According to PBEsol, CdAg2SiS3Te (space group Pm) has a volume of 24 Å^3/atom.

According to r2SCAN, MgTi2Ga (space group I-4m2) has a volume of 17 Å^3/atom.

At the r2SCAN level, AlInScN3 (space group P3m1) shows a volume of 13 Å^3/atom.

According to r2SCAN, AgFe2SbTe4 (space group Aem2) (remark: not the ground state) has a volume of 32 Å^3/atom.